DFT results

When gaseous ZrCpH⁺ (doublet, cation of: (cyclopentadienyl)hydridozirconium) is calculated with ωB97X-D3(BJ), the ZPE correction is 2.469 eV.

When rhombohedral InGaZnO₄ (R3m) with S substituting for 6.25% of the O (3.1×10²¹ dopants per cm³) (crystal with Ga and Zn in separate layers, periodic array of neutral dopants, site beside 1 Ga and 3 Zn, at the undoped r2SCAN lattice, site symmetry 3m, no spin-orbit coupling) is calculated with r2SCAN (remark: not checked against measurements; another form is close in energy, and other methods may prefer it), the rms electron–defect scattering matrix element of the dopant multiplied by supercell volume Ω, for q = 1.12 Å⁻¹ at 2.69 eV from the conduction band edge is 32 eV Å³.

We ran RPBE on rescaled rev-vdW-DF2 geometries on S substituting for one W atom at a depth of 3.1 Å in W(100) (remark: the same calculation in rev-vdW-DF2 missed its lab check on pure metals) and found that its ΔE for host + H₂S(g) → host with S replacing one W + H₂(g) + W(s) is 2.62 eV and its ΔE_seg (this site minus the equivalent site at 4.6 Å depth) is -0.68 eV.

When layered hexagonal (held flat) AlN with Sc on 4.17% of the cation sites (stress-free, one quasi-random Al46Sc2N48 cell) is calculated with HSE06 on r2SCAN+rVV10 geometries (remark: not checked against measurements), the VBO vs. wurtzite phase, anion-site alignment is 1.23 eV and the conduction band edge position relative to the wurtzite conduction band edge, aligned at the anions is 0.29 eV.

When pseudomorphic Cu/Fe(110) is calculated with PBEsol (remark: the same calculation in r2SCAN+rVV10 missed its lab check on wetting), the formation energy per atom of monolayer 1 relative to the unstrained bulk metal (negative = wetting) is -0.17 eV, the incremental formation energy per atom of layer 2 vs. unstrained bulk metal is 0.00 eV, the incremental formation energy per atom of layer 3 vs. unstrained bulk metal is 0.04 eV, the first-monolayer wetting energy per unit area relative to the bulk metal (negative = wetting) is -0.50 J/m2, the average energy per atom to desorb the whole first monolayer as free atoms is 4.25 eV and the burial energy per atom of the first monolayer, below the substrate's top layer is 0.55 eV.

We ran scalar-relativistic r2SCAN on a two-atom system of uncharged Cl and Mo in free space (lowest-energy state found, separate α and β spatial orbitals) and found that its spin-squared expectation value ⟨S²⟩ at 0.25 Å is 3.83, its spin-squared expectation value ⟨S²⟩ at 0.3 Å is 3.76, its spin-squared expectation value ⟨S²⟩ at 0.35 Å is 3.76, its spin-squared expectation value ⟨S²⟩ at 0.4 Å is 3.75, its spin-squared expectation value ⟨S²⟩ at 0.45 Å is 3.75 and its spin-squared expectation value ⟨S²⟩ at 0.5 Å is 3.75.

We ran HSE06 on N-site Si in ordered Sc₀.₁₂₅Al₀.₈₇₅N (#8) (chemically ordered alloy, 2a site, 4 Al neighbors, mean bond length 1.94 Å, elemental reservoirs) (remark: an unsure finite-size correction; not checked against measurements) and found that its E_form at the VBM (q = +5) is -2.22 eV.

We ran r2SCAN+rVV10 on rev-vdW-DF2 geometries on an ordered monolayer of the sulfonic acid C18H38O3S (R-SO3H → RSO3* + ½ H2, R = octadecyl) on pristine Co(0001) (4.76 molecules per square nanometre, with 1 in the computational cell) (remark: this kind of calculation missed its lab check; such changes were mostly too negative) and found that its ΔΦ is -2.09 eV.

When brittle cleavage along a (111) sheet of Y solutes occupying Al lattice sites in Al (#225) (3.63 Y atoms/nm² (1 per 4 primitive in-plane cells), charge-neutral supercell, cleavage plane between atomic layers 2.30 Å apart, Y in the crystal prior to cleavage) is calculated with r2SCAN, the net Bader charge of yttrium is 1.09 e, the d_min(Y-Al) is 2.82 Å and the dilation normal to the plane of the sheet is 0.30 Å.

We ran RPBE on GaAs (#216) (stretched along [100], otherwise unconstrained) and found that its true stress at 15% tensile strain is 10.9 GPa, its true stress at 17.5% tensile strain is 12.3 GPa, its true stress at 20% tensile strain is 13.4 GPa, its true stress at 22.5% tensile strain is 14.3 GPa, its true stress at 25% tensile strain is 15.0 GPa and its true stress at 27.5% tensile strain is 15.4 GPa.

When the dissociation of adsorbed RhCl(PF₃)₂ to adsorbed RhCl(PF₃) and PF₃ on the Rh(111) surface with NH preadsorbed at a coverage of 3.8 nm⁻² (surface cell area 1.57 nm²) is calculated with optB88-vdW//rev-vdW-DF2 (remark: the same calculation in rev-vdW-DF2 missed its lab check on clean surfaces' barriers; it may split as it lands), the activation barrier relative to the adsorbed reactant is 0.26 eV.

When Mn on a lattice site in c-Si (neutral charge state, spin moment 3 μB, defect density 1×10²⁰ cm⁻³) is calculated with PBEsol (partly with r2SCAN force constants) + T-matrix and Boltzmann transport (remark: the same calculation in r2SCAN missed its lab check; leaves out scattering by the defect's spin or reorientation; rough, as its electronic state depends on the k-points; rough, as an atom is too loosely held to be harmonic), the phonon thermal conductivity at room temperature with the defect's mass mismatch but unchanged force constants is 104 W m-1 K-1 and the lattice thermal conductivity at room temperature with defect scattering from force-constant changes only is 29.3 W m-1 K-1.